First-principles data

According to rev-vdW-DF2, a S-on-P substitution (4-fold site) in tetragonal SrRh4P3 (P4/mmm) (1 in every 12 substituted) has a N(E) within ~0.4 eV of EF of 0.389 states/eV per atom.